{"compound": "Ar diffusion along the Σ5 (310)[001] symmetric tilt grain boundary in fcc Rh", "method": "r2SCAN", "remark": "this method missed its lab check; may depend on the cell's width", "migration barrier of the Ar interstitial or interstitialcy (along [001]) [eV]": 1.61}